Simulation summary

Within r2SCAN+rVV10, the ligand transfer F* + Al(C2H5)3 → C2H5* + AlF(C2H5)2, which hands C2H5 to a top Hf atom (originally bonded to 5 F and 3 O) on fluorine-terminated m-HfO2(-111) with a F surface density of 18.3 nm⁻² (1.31 nm² slab cell) (remark: the starting site has a lower form; the surface is metastable, as it has a lower form) is found to have a TS Bader partial charge on the reacting Hf atom of 2.71 e, a TS Bader partial charge on the reacting F atom of -0.84 e, a TS Bader partial charge on the reacting Al atom of 2.41 e and a TS Bader partial charge on the reacting C atom of -0.46 e.